Computed values

## La3CdAlS7 (P63), neutral Cd interstitial, 24-atom cell
TASK results
calculated widest gap near the Fermi level: 1.654 eV
calculated gap between filled and empty levels: 1.299 eV

## silicon-I, lead on a lattice site (Pb_Si), 1/54 substitution
r2SCAN results
calculated widest gap near the Fermi level: 0.680 eV
calculated gap between filled and empty levels: 0.680 eV
observed: undoped Si (cubic, Fd-3m): band gap 1.12 eV (298 K)